Calculated properties

gaseous cyclopentadiene (CpH), C atom (bonded to H and 2 C; C-C 1.35 to 1.49 Å; one of 2 alike), isolated molecule | r²SCAN ΔSCF on r²SCAN+rVV10 geometries | C 1s binding energy (referenced to the vacuum level, calibrated to one measured line) 290.01 eV | shift in C 1s core ionisation energy relative to carbon attached to 4 H in CH4 gas -0.83 eV | initial-state contribution to the C 1s core-level shift relative to C bonded to 4 H in gas-phase CH4 0.50 eV | final-state relaxation contribution to the C 1s chemical shift from carbon bonded to 4 hydrogen atoms in the free CH4 molecule -1.33 eV
gaseous SiCl2(NMe2)2, name: dichlorobis(dimethylamino)silane | ωB97M-V//ωB97X-D3(BJ) | positive-ion energy change on relaxing from the neutral's geometry -0.66 eV
GaAs (space group F-43m), under a constant hydrostatic pressure of 8 GPa, in tension along [111], other stresses relaxed, stress and strain counted from the hydrostatic state | r2SCAN meta-GGA | σ_true (tension, ε = 15%) 20.4 GPa | σ_true (tension, ε = 17.5%) 21.9 GPa | σ_true (tension, ε = 20%) 22.5 GPa | σ_true (tension, ε = 21.4%) 22.6 GPa | σ_true (tension, ε = 22.5%) 22.5 GPa | σ_true (tension, ε = 23.8%) 22.2 GPa
(2×1)-reconstructed Si(100) carrying one Cl on every dimer atom, etch step (*Si)2(*SiCl)Si• + Br2(g) → (*Si)2(*SiCl)SiBr + Br(g) (the dangling bond taking Br from Br2), simulation cell with a 1.18 nm² cross-section parallel to the surface | HSE06-D3(BJ)//r²SCAN+rVV10 with a CCSD(T) cluster correction (remark: not checked against measurements) | E_des of the gaseous product 0.14 eV
HfSiO4 in the amorphous state, reaction Hf-O + H2 → Hf-H + H-O of one molecule with one Hf-O bond, attack at the Hf of one HfO6 unit, 2.06 Å bond taken as typical, leaving O shared by 3 Hf at 111° and 115° to this bond | r²SCAN+rVV10 (remark: not checked against measurements; a learned potential made the glass; the search is unsure in glasses with a metal) | E(pre-reaction complex) − E(empty glass) − E(free molecule) -0.03 eV
SiO2 on a Si(001) substrate (model #2), Si dangling bond (backed by three Si, a centre of the Pb family) near the interface, 1.2 Å into the Si from interface 2, total charge 0, reaction: Si-H + HF → Si-F + H2 | HISS (remark: one path at one site in one model; more than one step, with one saddle converged; the products have a lower arrangement; not checked against measurements) | reverse barrier 2.03 eV
the reaction Al(N(CH3)2)(Me-amd)* → Al(N(CH3)2)* + Me-amd* on Al/Ir-terminated IrAl(110), Me-amd: N,N'-dimethylacetamidinate | harmonic transition-state theory on RPBE//rev-vdW-DF2 (remark: DFT didn't follow the whole path) | log10 k_fwd (s⁻¹) at 200 °C 0.6 | log10 k_fwd (s⁻¹) at 300 °C 2.6 | log10 k_fwd (s⁻¹) at 400 °C 4.0 | log10 of the reverse rate coefficient in s⁻¹ per surface site at 300 °C, for unit coverages of the reacting species 6.7
bixbyite In2O3 (space group #206), Cr at the In position (Cr_{In}), most favourable atomic arrangement for each defect charge | r2SCAN meta-GGA (remark: the supercell may bias an open shell's anisotropy; not checked against measurements) | P_min (q = +2, EF at VBM), lowest principal value of the elastic dipole tensor Pij (P > 0 for expansion) -8.2 eV | elastic dipole tensor, middle principal component, q = +2, EF at VBM, positive if the defect expands the lattice -7.8 eV | maximum eigenvalue of the elastic dipole tensor Pij for q = +2 and EF = E_VBM (positive = expansive) -5.7 eV
a-Al2O3 (7.2 OH/nm²), reaction Mo(CO)6 → Mo(CO)5* + CO at a full inhibitor layer of methanethiol (bound by MeSH + OH* → CH3S* + H2O; 4.5 per nm²), less one molecule per cell,, cell footprint 1.11 nm² | r²SCAN+rVV10 (remark: not checked against measurements; from a constrained structure, not a true saddle; one patch of a glass that a learned potential made; the slab has a lower form) | transition-state level, with the zero of energy at the separated reactants 1.67 eV | activation energy from the adsorbed state 2.38 eV
elementary step Ta(CH3)Cl2* + * → TaCl2* + CH3* on Si-terminated TaSi2(10-12) | harmonic transition-state theory on optB88-vdW//rev-vdW-DF2 (remark: the same calculation in rev-vdW-DF2 missed its lab check on barriers) | log10 of the reverse rate coefficient in s⁻¹ per surface site at 300 °C, for unit coverages of the reacting species 4.7
a-InGaZnO (In:Ga:Zn = 3:1:1), In atom (with a share of the trapped electrons; neighbours O at 2.14, 2.21 and 2.26 Å; nearest metal Ga at 3.13 Å; 1.3 Å from the defect) at an O vacancy (charge 0; the missing O was bonded to 2 In and 1 Zn; nearest metals In at 1.3 Å, In at 2.2 Å, Zn at 2.8 Å, Ga at 3.2 Å and In at 3.5 Å) | LAK on r²SCAN geometries (remark: such values missed their lab check, which had only other elements; a learned potential made the glass; includes a lasting rearrangement of the glass; the sign means little, as η is near 1) | ¹¹⁵In quadrupolar coupling constant C_Q -309 MHz | EFG tensor asymmetry 0.84
amorphous In-Ga mixed oxide with a molar In-to-Ga ratio of 3:1, In atom (bonded to 6 O at 2.07 to 2.35 Å), non-defective cell, melt-quench realization 4 | LAK on r²SCAN geometries (remark: such values missed their lab check, which had only other elements; a learned potential made the glass) | ¹¹⁵In quadrupolar coupling constant C_Q 67 MHz
gas-phase dissociative electron attachment e⁻ + Si(allyl)F3 → SiF3⁻ + allyl | r²SCAN-D4//ωB97X-D3(BJ) (remark: not checked against measurements) | thermodynamic energy threshold E_thr at 0 K 1.06 eV
a-InGaZnO (In:Ga:Zn = 5:1:3), O atom (bonded to 2 In and 2 Zn; 3.12 Å from the defect) at an O vacancy (charge 0; the missing O was bonded to 1 Ga and 2 Zn; nearest metals Ga at 1.6 Å, Zn at 1.7 Å, Zn at 1.7 Å, Zn at 3.0 Å and Zn at 3.2 Å) | LAK on r²SCAN geometries (remark: such values missed their lab check; a learned potential made the glass) | nuclear quadrupole coupling constant C_Q of ¹⁷O 3.50 MHz
reaction Al(acac)* → Al* + acac* on Al-terminated θ-CuAl2(001), acac: acetylacetonate | r²SCAN+rVV10//rev-vdW-DF2 (remark: this method puts whole depositions too far uphill; the surface itself rearranges) | reaction energy relative to isolated adsorbed species, without coadsorbate interactions -0.44 eV
amorphous Si3N4 surface with 4.3 NH2 nm⁻² and 4.3 NH nm⁻², reaction N-H* + HfCp2Me2 → N-Hf(C5H5)2Me* + CH4 (HfCp2Me2 = bis(cyclopentadienyl)dimethylhafnium) at a full inhibitor layer of acetylacetone (enol) (bound by Hacac + NH2* → C5H7O2* + NH3; 3.4 per nm²), less one molecule per cell,, cell footprint 1.16 nm² | optB88-vdW//r²SCAN+rVV10 (remark: not checked against measurements; its edge-sharing tetrahedra may be unusually reactive; one patch of a glass that a learned potential made; the slab has a lower form) | transition-state level, with the zero of energy at the separated reactants 1.73 eV | activation energy from the adsorbed state 2.77 eV | inhibitor-induced shift in transition-state energy (inhibited minus uninhibited surface, each at its best site) 1.77 eV | reaction energy with the products still adsorbed, referenced to the separated reactants 0.30 eV | ΔE, separated reactants → separated products -0.61 eV
Al (space group Fm-3m), cleavage through a sheet of Rh on Al sites in the (111) plane, 3.63 Rh per nm² or 1 per 4 primitive cells of the plane, neutral cell, cut between atomic planes 2.30 Å apart | RPBE on rescaled r²SCAN geometries (remark: the same calculation in r2SCAN missed its lab check) | change in relaxed work of separation per Rh atom (bulk-to-surface segregation energy, negative if embrittling) 0.10 eV | relative shift of the relaxed separation work from the pure-crystal value 3.8 %
nitrogen incorporated in place of oxygen in an amorphous oxide of In, Ga and Zn in the atomic ratio 4:1:1, O site, d(O–In) = 2.14, 2.18, 2.24, 2.40 Å in the pristine structure | r2SCAN meta-GGA (remark: a learned potential made the glass; not checked against measurements, and a related check on crystals missed; the RPA puts such levels lower in energy; one site in one model) | charge-state transition level (1+/1-) under the CBM 0.48 eV
amorphous InGaZnO4 with 6.9 OH per nm², C atom (in C6H18N3Ti; bonded to 3 H and N; one of 6 alike) of the adsorbed product of the step O-H* + Ti(NMe2)4 → O-Ti(NMe2)3* + HNMe2, coverage 0.86 per nm² | r²SCAN+rVV10 (remark: one small patch, and a learned potential made the glass; the surface is metastable, as it has a lower form; the product may have lower forms) | shortest C-H bond distance 1.09 Å | largest bond length d(C–H) 1.10 Å | bond distance R(C–N) 1.45 Å | height above the topmost non-hydrogen atom of the adsorbate-free surface 2.0 Å
Si3N4 on Si(001), interface-2 | HISS (remark: one small model of the interface; the same calculation in HSE06 missed its lab check) | valence band offset, E_VBM(Si) − E_VBM(a-Si3N4) 1.72 eV | height of the amorphous Si3N4 conduction band edge above that of Si 2.15 eV
gaseous RhH2F, name: fluorodihydridorhodium | ωB97X-D3(BJ) (remark: a species has a lower, rearranged form) | Hirshfeld charge q(Rh) 0.41 e | Hirshfeld charge per H atom -0.04 e | Hirshfeld charge q(F) -0.32 e
NiAl(110) surface carrying 4.3 Cl atoms per nm² on its terrace, etch step *AlCl2 + *Cl → AlCl3(g) (the Al is an adatom, and takes Cl from the terrace), simulation cell with a 0.92 nm² cross-section parallel to the surface | transition-state theory on rev-vdW-DF2//r²SCAN+rVV10 (remark: not checked against measurements; the products lie above the transition state) | log10(k/s⁻¹) for barrier crossing at 25 °C 8.3 | log10(k/s⁻¹) for barrier crossing at 250 °C 10.2 | log10(k/s⁻¹) for barrier crossing at 600 °C 11.2
the gas-phase dissociative electron attachment e⁻ + Mg(OMe)2 → Mg(OMe)⁻ + OCH3 | r²SCAN-D4//ωB97X-D3(BJ) (remark: not checked against measurements) | thermodynamic energy threshold E_thr at 0 K 2.67 eV
adsorbed CH4 on Mo(321) | optB88-vdW//rev-vdW-DF2 (remark: the same calculation in rev-vdW-DF2 missed its lab check on binding energies) | adsorption free energy in the harmonic approximation at 200 °C and 10 Pa 0.68 eV | adsorption free energy in the harmonic approximation at 300 °C and 10 Pa 0.87 eV | adsorption free energy in the harmonic approximation at 400 °C and 10 Pa 1.05 eV